First-principles data

crystal  space group  system  functional  calculated E$_{g}$ (direct) [eV]
strontium titanium tin oxide (Sr$_{2}$TiSnO$_{6}$)  Fm-3m, No. 225  -  PBE0  5.618
orthorhombic ZnSiN2  Pna21  -1.5% uniaxial strain along [010]  HSE06@PBE  5.017